SnSr2GeO6 (I4/m, no. 87); DFT (r2SCAN); computed band gap 2.01 eV